| formula | space group | case | method | remark | result |
|---|---|---|---|---|---|
| ordered Cd<sub>0.5</sub>Hg<sub>0.5</sub>Se | I-42d, No. 122 | neutral Hg-site vacancy, pure-element reservoirs, 32-atom supercell | vdW-DF | doubtful: it includes the strain energy of another functional's geometry | defect formation energy 1.47 eV |
| AsSeCl | P21/m | sheet, 2 layers | MS2 | - | ionization energy 6.07 eV |
| YNi<sub>2</sub>Zn<sub>4</sub>(001) surface | P4<sub>2</sub>/mnm, No. 136 | 4.0-Å-thick slab | DFT-PBEsol | - | density of states within about 0.2 eV of the Fermi level 0.621 states/eV per atom |
| LaPd<sub>7</sub> | Fm-3m, No. 225 | - | DFT (LDA) | - | density of states within about 0.4 eV of the Fermi level 1.115 states/eV per atom |
| SnGe<sub>4</sub>SiN<sub>8</sub> | I-4, No. 82 | In substituting for Ge, site fraction 1/8 | DFT (r2SCAN) | - | substitution energy 1.83 eV |
| Ti<sub>2</sub>In<sub>2</sub>N | R-3m, No. 166 | neutral antisite In on the Ti sublattice, 35-atom supercell | DFT (r2SCAN) | - | mean outward shift of the defect site's first shell of neighbours 0.125 Å; largest shift of a host atom 0.277 Å |
| half-Heusler TiPtGe | F-43m, No. 216 | Ta substituting for Ti, site fraction 1/8 | DFT (r2SCAN) | - | substitution energy 1.92 eV |
| CaBiBS4 | C2/m | sheet, 1 layer | HSE06+D3 | - | cleavage energy 0.28 J/m2 |
| Au3In3Sn2 | Pmm2 | (110) surface, 9.5 Å film | DFT (r2SCAN) | - | density of states within about 0.2 eV of the Fermi level 0.358 states/eV per atom |
| La<sub>3</sub>AgO<sub>6</sub>(110) surface | P2/m, No. 10 | 9.5-Å-thick slab | DFT (r2SCAN) | - | ionization energy 5.58 eV |
| Y<sub>4</sub>NiRu<sub>3</sub>Ga | Cm, No. 8 | - | DFT-PBEsol | - | energy of formation -0.40 eV/atom |
| CdHgZn<sub>6</sub>Se<sub>8</sub> | P-42m, No. 111 | - | r2SCAN+D3(BJ) | - | energy of formation -0.73 eV/atom |